Relaxed structures from a DFT study of these cases, among others:
- the reaction Hf(CH3)* + F* + CH4(g) → Hf(CH3)2* + HF(g) at a top Hf atom (originally bonded to 6 F) on HfF4(-111)
- the reaction Hf(CH3)2* + 2 F* → Hf vacancy + HfF2(CH3)2(g) at a top Hf atom (originally bonded to 6 F) on HfF4(-111)
- the reaction Hf* + 4 F* → Hf vacancy + HfF4(g) at a top Hf atom (originally bonded to 6 F) on HfF4(-111)
- the reaction Hf* + 4 F* + 2 CH4(g) → Hf vacancy + HfF2(CH3)2(g) + 2 HF(g) at a top Hf atom (originally bonded to 6 F) on HfF4(-111)
- the etch reaction HfF4(s) + 2 CH4(g) → HfF2(CH3)2(g) + 2 HF(g) of bulk HfF4 (C2/c)
- the reaction Hf(CH3)* + F* + Al(CH3)3(g) → Hf(CH3)2* + AlF(CH3)2(g) at a top Hf atom (originally bonded to 6 F) on HfF4(-111)
- the reaction Hf* + 4 F* + 2 Al(CH3)3(g) → Hf vacancy + HfF2(CH3)2(g) + 2 AlF(CH3)2(g) at a top Hf atom (originally bonded to 6 F) on HfF4(-111)
- a top Hf atom (originally bonded to 6 F) carrying 1 CH3 (the surface has 1 F fewer) on HfF4(-111)

They can include metastable forms and reference structures, such as a clean host or a free molecule. Learned potentials proposed many of the starting structures, and made any amorphous part.

A slab (C2F154H6Hf39), relaxed in r2SCAN+rVV10 with the first 69 atoms held:
201
Lattice="12.5099 0 0 -5.5877 14.193 0 0 0 35" pbc="T T F"
F 2.806 2.562 6
F 9.289 7.303 6.003
F 3.25 12.025 6.001
F 7.399 2.317 6.46
F 1.357 7.042 6.458
F 7.832 11.774 6.458
F 9.179 4.508 6.99
F 3.135 9.234 7.002
F -2.896 13.965 7
Hf 2.873 1.562 7.592
Hf 9.352 6.297 7.591
Hf 3.318 11.026 7.593
F 4.962 1.694 7.654
F -1.068 6.424 7.657
F 5.406 11.157 7.656
F 10.967 2.08 7.878
F 4.935 6.812 7.878
F -1.099 11.543 7.879
F 0.926 1.595 8.066
F 7.404 6.326 8.066
F 1.37 11.058 8.068
Hf 6.797 2.468 8.224
Hf 0.766 7.2 8.225
Hf 7.242 11.93 8.226
F 5.95 4.295 8.403
F -0.084 9.026 8.404
F 6.392 13.757 8.407
F 2.838 3.26 8.813
F 9.318 7.992 8.816
F 3.283 12.723 8.813
F 7.476 0.687 8.967
F 1.449 5.42 8.967
F 7.925 10.15 8.967
F 8.323 3.148 9.326
F 2.291 7.88 9.329
F -3.742 12.61 9.329
F 3.163 0.768 9.55
Hf 11.789 1.54 9.489
F 9.638 5.498 9.549
Hf 5.758 6.271 9.489
Hf -0.275 11.001 9.49
F 3.607 10.232 9.551
F 9.937 0.584 9.859
F 3.909 5.311 9.859
F -2.126 10.045 9.86
F 5.786 2.323 10.029
F 0.604 3.093 10.028
F -0.245 7.053 10.029
F 7.082 7.824 10.027
F 6.231 11.78 10.029
F 1.05 12.554 10.03
F 10.603 3.17 10.136
F 4.571 7.9 10.135
F -1.461 12.632 10.136
F 0.861 0.434 10.394
F 7.336 5.162 10.395
F 1.303 9.893 10.395
Hf 2.266 4.192 10.596
Hf 8.743 8.924 10.597
Hf 2.71 13.655 10.597
F 3.833 2.986 11.087
Hf 9.09 4.203 11.057
F -2.197 7.72 11.088
Hf 3.058 8.934 11.057
F 4.281 12.452 11.087
Hf -2.975 13.665 11.057
F 6.87 0.623 11.476
F 0.838 5.354 11.476
F 7.316 10.086 11.477
F 11.543 1.487 11.618
F 5.513 6.221 11.618
F -0.523 10.95 11.617
F 4.4 0.502 11.702
F -1.633 5.234 11.699
F 4.846 9.963 11.7
F 7.5 3.022 11.784
F 1.467 7.753 11.785
F -4.566 12.489 11.78
Hf 5.533 2.191 12.041
Hf -0.499 6.923 12.04
Hf 5.977 11.655 12.039
F 9.228 0.403 12.243
F 3.198 5.131 12.237
F -2.837 9.862 12.241
F 1.704 3.048 12.299
F 8.182 7.776 12.298
F 2.15 12.512 12.295
F 9.873 3.012 12.586
F 8.557 5.346 12.65
F 3.839 7.743 12.585
F 2.522 10.085 12.642
F -2.193 12.475 12.586
F 2.079 0.618 12.651
F 5.467 4.084 12.847
F -0.564 8.816 12.845
F 5.909 13.549 12.852
F 3.924 2.249 13.427
F -2.107 6.979 13.428
F 4.371 11.706 13.426
Hf 10.634 1.262 13.456
Hf 4.603 5.991 13.451
Hf -1.431 10.722 13.453
F 0.117 1.549 13.846
F 6.302 1.586 13.822
F 0.268 6.318 13.822
F 6.598 6.272 13.844
F 0.562 11.019 13.841
F 6.763 11.064 13.807
Hf 2.056 2.112 14.176
Hf 8.534 6.838 14.175
Hf 2.5 11.578 14.172
F 8.718 1.544 14.323
F 2.684 6.262 14.312
F -3.339 10.999 14.323
F 1.402 4.041 14.519
F 7.896 8.771 14.518
F 1.859 13.512 14.511
F 10.744 2.78 14.944
F 4.712 7.493 14.936
F -1.321 12.239 14.943
F 2.692 0.234 14.993
F 9.167 4.964 14.991
F 3.103 9.698 14.981
F 10.741 0.107 15.168
F 4.715 4.833 15.164
F -1.299 9.566 15.158
Hf 7.22 1.141 15.644
Hf 1.187 5.878 15.642
Hf 7.651 10.594 15.634
F 3.466 2.504 15.743
F -2.569 7.235 15.745
F 5.747 9.642 15.685
F 3.906 11.963 15.739
F 5.336 0.17 15.78
F -0.708 4.912 15.781
F 1.033 2.089 16.011
F 7.507 6.828 16.009
F 1.472 11.572 16.01
F 6.022 2.728 16.111
F -0.015 7.459 16.115
F 6.465 12.184 16.107
F 2.666 4.743 16.449
F -3.336 9.502 16.442
F 8.695 0.007 16.462
Hf 10.104 3.963 16.519
F 2.578 7.314 16.537
Hf 4.071 8.706 16.495
Hf -1.963 13.416 16.514
F 8.615 2.585 16.553
F -3.46 12.047 16.558
Hf 4.383 3.824 17.116
Hf -1.653 8.552 17.118
Hf 4.83 13.266 17.125
F 12.139 0.206 17.339
F 6.104 4.95 17.341
F 0.064 9.675 17.35
F 11.393 2.607 17.44
F 5.362 7.361 17.441
F -0.679 12.065 17.446
F 2.098 0.235 17.468
F 8.578 4.983 17.461
F 2.513 9.685 17.455
F 6.881 0.897 17.646
F 0.845 5.61 17.64
F 7.274 10.247 17.586
F 4.803 9.709 18.043
F 4.368 0.184 18.133
Hf 0.782 1.804 18.06
F 2.602 2.708 18.087
Hf 7.253 6.557 18.062
F 9.073 7.459 18.083
Hf 1.234 11.265 18.056
F 3.064 12.156 18.09
F -1.665 4.905 18.151
F 9.981 0.22 18.576
F 5.182 2.586 18.632
F 3.941 4.969 18.566
F -0.852 7.306 18.627
F -2.089 9.686 18.587
F 5.674 12.047 18.624
F 0.416 3.581 19.226
F 0.868 13.051 19.208
F 6.886 8.32 19.252
Hf 5.888 0.827 19.472
Hf -0.135 5.556 19.475
Hf 6.356 10.297 19.511
F 0.737 0.923 19.717
F 7.217 5.665 19.711
F 1.195 10.405 19.726
H -3.618 11.338 19.992
F 7.364 1.534 20.393
F 1.352 6.288 20.36
C 8.005 11.177 20.614
H 3.987 9.38 20.793
F 4.643 0.585 20.864
F -1.363 5.365 20.889
C 4.83 10.033 21.037
H -4.778 12.143 21.057
H 4.408 11.014 21.297
H 8.318 10.525 21.44
H 5.292 9.644 21.955

A slab (C2F154H6Hf39), relaxed in r2SCAN+rVV10 with the first 69 atoms held:
201
Lattice="12.5099 0 0 -5.5877 14.193 0 0 0 35" pbc="T T F"
F 2.806 2.562 6
F 9.289 7.303 6.003
F 3.25 12.025 6.001
F 7.399 2.317 6.46
F 1.357 7.042 6.458
F 7.832 11.774 6.458
F 9.179 4.508 6.99
F 3.135 9.234 7.002
F -2.896 13.965 7
Hf 2.873 1.562 7.592
Hf 9.352 6.297 7.591
Hf 3.318 11.026 7.593
F 4.962 1.694 7.654
F -1.068 6.424 7.657
F 5.406 11.157 7.656
F 10.967 2.08 7.878
F 4.935 6.812 7.878
F -1.099 11.543 7.879
F 0.926 1.595 8.066
F 7.404 6.326 8.066
F 1.37 11.058 8.068
Hf 6.797 2.468 8.224
Hf 0.766 7.2 8.225
Hf 7.242 11.93 8.226
F 5.95 4.295 8.403
F -0.084 9.026 8.404
F 6.392 13.757 8.407
F 2.838 3.26 8.813
F 9.318 7.992 8.816
F 3.283 12.723 8.813
F 7.476 0.687 8.967
F 1.449 5.42 8.967
F 7.925 10.15 8.967
F 8.323 3.148 9.326
F 2.291 7.88 9.329
F -3.742 12.61 9.329
F 3.163 0.768 9.55
Hf 11.789 1.54 9.489
F 9.638 5.498 9.549
Hf 5.758 6.271 9.489
Hf -0.275 11.001 9.49
F 3.607 10.232 9.551
F 9.937 0.584 9.859
F 3.909 5.311 9.859
F -2.126 10.045 9.86
F 5.786 2.323 10.029
F 0.604 3.093 10.028
F -0.245 7.053 10.029
F 7.082 7.824 10.027
F 6.231 11.78 10.029
F 1.05 12.554 10.03
F 10.603 3.17 10.136
F 4.571 7.9 10.135
F -1.461 12.632 10.136
F 0.861 0.434 10.394
F 7.336 5.162 10.395
F 1.303 9.893 10.395
Hf 2.266 4.192 10.596
Hf 8.743 8.924 10.597
Hf 2.71 13.655 10.597
F 3.833 2.986 11.087
Hf 9.09 4.203 11.057
F -2.197 7.72 11.088
Hf 3.058 8.934 11.057
F 4.281 12.452 11.087
Hf -2.975 13.665 11.057
F 6.87 0.623 11.476
F 0.838 5.354 11.476
F 7.316 10.086 11.477
F 11.538 1.461 11.603
F 5.511 6.231 11.619
F -0.537 10.934 11.625
F 4.408 0.505 11.703
F -1.628 5.225 11.695
F 4.84 9.936 11.667
F 7.494 3.026 11.778
F 1.446 7.767 11.785
F -4.57 12.482 11.802
Hf -0.495 6.922 12.043
Hf 5.539 2.199 12.053
Hf 5.977 11.622 12.052
F 9.233 0.392 12.234
F 3.209 5.151 12.234
F -2.859 9.868 12.247
F 1.717 3.084 12.322
F 8.182 7.76 12.26
F 2.111 12.548 12.34
F 2.086 0.64 12.635
F 9.851 2.988 12.586
F 8.546 5.341 12.643
F 3.816 7.748 12.57
F -2.195 12.477 12.574
F 2.472 10.047 12.663
F 5.463 4.095 12.853
F -0.601 8.815 12.899
F 5.904 13.509 12.867
F 3.942 2.232 13.449
F -2.086 6.94 13.415
F 4.337 11.611 13.354
Hf 10.657 1.245 13.453
Hf 4.609 6.03 13.466
Hf -1.475 10.729 13.463
F 0.126 1.625 13.786
F 6.373 1.643 13.843
F 0.301 6.344 13.83
F 6.594 6.352 13.83
F 6.669 10.903 13.849
F 0.507 10.994 13.857
Hf 8.554 6.856 14.15
Hf 2.443 11.55 14.125
Hf 2.056 2.137 14.181
F 2.703 6.263 14.321
F -3.392 11.085 14.306
F 8.777 1.392 14.37
F 8.101 8.811 14.454
F 1.447 4.061 14.594
F 1.715 13.52 14.682
F 10.729 2.795 14.928
F 4.666 7.597 14.91
F -1.328 12.29 14.911
F 2.631 0.253 14.986
F 9.193 4.987 14.965
F 3.281 9.827 15.035
F 10.895 0.15 15.155
F 4.771 4.864 15.174
F -1.454 9.624 15.225
F 3.757 12.41 15.416
Hf 7.253 1.14 15.682
Hf 1.216 5.939 15.665
F -2.547 7.261 15.72
Hf 7.696 10.596 15.677
F 5.204 0.303 15.768
F 3.425 2.553 15.754
F -0.67 4.926 15.769
F 6.515 12.309 15.914
F 0.96 2.041 16.002
F 7.556 6.821 15.968
F 6.14 9.287 15.971
F 1.517 11.448 15.988
F 6.022 2.687 16.135
F -0.038 7.48 16.129
F 8.549 2.671 16.479
Hf 10.121 4.001 16.488
F 2.747 4.867 16.5
F 2.573 7.454 16.496
F -3.369 12 16.545
Hf -1.982 13.455 16.492
Hf 4.157 8.773 16.61
F -3.521 9.403 16.621
F 9.04 0.282 16.773
F 4.724 10.858 17.009
Hf 4.855 13.02 16.971
Hf 4.413 3.841 17.113
Hf -1.69 8.532 17.166
F 5.337 7.17 17.292
F 0.047 9.68 17.339
F 1.956 0.183 17.423
F 6.16 4.871 17.377
F -0.615 12.126 17.362
F 11.343 2.638 17.45
F 8.603 4.971 17.461
F 2.545 9.743 17.547
F 11.799 0.241 17.579
F 6.828 0.607 17.58
F 0.879 5.652 17.657
F 7.283 10.819 17.693
Hf 7.271 6.566 18.008
Hf 1.206 11.254 18.046
F 2.975 12.352 18.007
Hf 0.729 1.8 18.055
F 2.535 2.679 18.066
F -1.628 4.981 18.095
F 9.198 7.361 18.094
F 4.241 0.121 18.22
F 5.18 2.48 18.557
F 4.59 8.985 18.623
F -2.083 9.744 18.582
F 3.992 4.842 18.662
F -0.786 7.365 18.679
F 6.964 8.414 18.823
F 5.559 12.334 18.785
F 0.384 3.586 19.202
Hf 6.035 10.333 19.349
F 0.78 12.977 19.303
Hf 5.843 0.755 19.461
Hf -0.131 5.572 19.481
F 0.742 0.945 19.728
F 7.186 5.796 19.718
F 1.139 10.401 19.716
F 7.45 1.458 20.147
H -3.914 10.189 20.313
F 1.355 6.231 20.42
H 3.535 10.877 20.522
C 7.631 10.355 20.806
F -1.392 5.324 20.856
C 4.549 10.718 20.905
F 4.747 0.663 20.982
H 7.663 11.325 21.317
H 4.801 11.573 21.539
H 7.514 9.586 21.575
H 4.493 9.837 21.56

A slab (C2F154H6Hf39), relaxed in r2SCAN+rVV10 with the first 69 atoms held:
201
Lattice="12.5099 0 0 -5.5877 14.193 0 0 0 35" pbc="T T F"
F 2.806 2.562 6
F 9.289 7.303 6.003
F 3.25 12.025 6.001
F 7.399 2.317 6.46
F 1.357 7.042 6.458
F 7.832 11.774 6.458
F 9.179 4.508 6.99
F 3.135 9.234 7.002
F -2.896 13.965 7
Hf 2.873 1.562 7.592
Hf 9.352 6.297 7.591
Hf 3.318 11.026 7.593
F 4.962 1.694 7.654
F -1.068 6.424 7.657
F 5.406 11.157 7.656
F 10.967 2.08 7.878
F 4.935 6.812 7.878
F -1.099 11.543 7.879
F 0.926 1.595 8.066
F 7.404 6.326 8.066
F 1.37 11.058 8.068
Hf 6.797 2.468 8.224
Hf 0.766 7.2 8.225
Hf 7.242 11.93 8.226
F 5.95 4.295 8.403
F -0.084 9.026 8.404
F 6.392 13.757 8.407
F 2.838 3.26 8.813
F 9.318 7.992 8.816
F 3.283 12.723 8.813
F 7.476 0.687 8.967
F 1.449 5.42 8.967
F 7.925 10.15 8.967
F 8.323 3.148 9.326
F 2.291 7.88 9.329
F -3.742 12.61 9.329
F 3.163 0.768 9.55
Hf 11.789 1.54 9.489
F 9.638 5.498 9.549
Hf 5.758 6.271 9.489
Hf -0.275 11.001 9.49
F 3.607 10.232 9.551
F 9.937 0.584 9.859
F 3.909 5.311 9.859
F -2.126 10.045 9.86
F 5.786 2.323 10.029
F 0.604 3.093 10.028
F -0.245 7.053 10.029
F 7.082 7.824 10.027
F 6.231 11.78 10.029
F 1.05 12.554 10.03
F 10.603 3.17 10.136
F 4.571 7.9 10.135
F -1.461 12.632 10.136
F 0.861 0.434 10.394
F 7.336 5.162 10.395
F 1.303 9.893 10.395
Hf 2.266 4.192 10.596
Hf 8.743 8.924 10.597
Hf 2.71 13.655 10.597
F 3.833 2.986 11.087
Hf 9.09 4.203 11.057
F -2.197 7.72 11.088
Hf 3.058 8.934 11.057
F 4.281 12.452 11.087
Hf -2.975 13.665 11.057
F 6.87 0.623 11.476
F 0.838 5.354 11.476
F 7.316 10.086 11.477
F 11.537 1.46 11.603
F 5.511 6.232 11.619
F -0.537 10.934 11.625
F 4.407 0.505 11.704
F -1.628 5.225 11.696
F 4.84 9.936 11.667
F 7.495 3.025 11.778
F 1.446 7.766 11.786
F -4.569 12.481 11.802
Hf -0.495 6.922 12.043
Hf 5.539 2.199 12.053
Hf 5.977 11.622 12.052
F 9.234 0.391 12.235
F 3.209 5.151 12.234
F -2.859 9.868 12.247
F 1.717 3.085 12.324
F 8.182 7.761 12.261
F 2.111 12.547 12.34
F 2.086 0.64 12.636
F 9.851 2.988 12.586
F 8.545 5.342 12.643
F 3.817 7.748 12.571
F -2.193 12.478 12.576
F 2.472 10.047 12.663
F 5.465 4.096 12.851
F -0.6 8.815 12.898
F 5.906 13.509 12.865
F -2.086 6.941 13.415
F 4.337 11.612 13.354
Hf 10.657 1.246 13.453
F 3.942 2.234 13.451
Hf 4.609 6.031 13.465
Hf -1.475 10.729 13.463
F 0.126 1.625 13.785
F 6.372 1.642 13.842
F 0.3 6.344 13.83
F 6.593 6.352 13.831
F 6.669 10.904 13.849
F 0.507 10.994 13.858
Hf 8.555 6.856 14.15
Hf 2.443 11.551 14.124
Hf 2.055 2.136 14.181
F 2.702 6.264 14.321
F -3.392 11.086 14.307
F 8.777 1.393 14.37
F 8.103 8.812 14.454
F 1.445 4.06 14.597
F 1.714 13.52 14.68
F 10.73 2.795 14.928
F 4.665 7.595 14.912
F -1.328 12.288 14.914
F 2.631 0.252 14.986
F 9.192 4.987 14.964
F 3.279 9.827 15.035
F 10.895 0.151 15.152
F 4.77 4.862 15.172
F -1.454 9.622 15.223
F 3.756 12.412 15.416
Hf 7.253 1.139 15.681
Hf 1.216 5.938 15.665
F -2.546 7.258 15.722
Hf 7.696 10.596 15.675
F 5.203 0.302 15.769
F 3.423 2.552 15.757
F -0.673 4.928 15.769
F 6.514 12.308 15.915
F 0.959 2.039 16.002
F 7.557 6.822 15.968
F 6.138 9.287 15.967
F 1.518 11.452 15.989
F 6.023 2.686 16.134
F -0.035 7.481 16.128
F 8.549 2.67 16.48
Hf 10.12 4.002 16.486
F 2.749 4.868 16.5
F 2.575 7.454 16.498
F -3.371 12.001 16.547
Hf -1.983 13.456 16.493
Hf 4.157 8.774 16.611
F -3.517 9.405 16.621
F 9.039 0.281 16.771
F 4.722 10.857 17.005
Hf 4.853 13.017 16.973
Hf 4.414 3.842 17.111
Hf -1.688 8.532 17.164
F 5.341 7.173 17.292
F 0.047 9.684 17.336
F 1.955 0.183 17.424
F 11.343 2.636 17.448
F 6.161 4.872 17.372
F -0.617 12.126 17.366
F 8.602 4.972 17.46
F 2.543 9.744 17.548
F 11.795 0.237 17.582
F 6.827 0.606 17.579
F 0.877 5.646 17.656
F 7.281 10.812 17.691
Hf 7.271 6.566 18.008
Hf 1.205 11.255 18.046
F 2.976 12.353 18.009
Hf 0.727 1.8 18.056
F 2.529 2.682 18.068
F -1.63 4.978 18.097
F 9.195 7.362 18.094
F 4.239 0.12 18.222
F 5.178 2.479 18.554
F 4.591 8.986 18.622
F -2.08 9.734 18.588
F 3.995 4.842 18.661
F -0.784 7.362 18.674
F 6.962 8.413 18.836
F 5.557 12.325 18.788
F 0.377 3.583 19.207
F 0.782 12.978 19.304
Hf 6.042 10.328 19.354
Hf 5.844 0.756 19.46
Hf -0.133 5.57 19.481
F 0.74 0.942 19.727
F 7.183 5.79 19.716
F 1.136 10.401 19.716
F 7.45 1.464 20.143
H -3.905 10.186 20.32
F 1.358 6.218 20.421
H 3.543 10.861 20.537
C 7.641 10.373 20.807
F -1.401 5.348 20.854
C 4.557 10.693 20.915
F 4.751 0.665 20.983
H 7.677 11.363 21.281
H 7.522 9.636 21.607
H 4.501 9.799 21.552
H 4.813 11.534 21.568
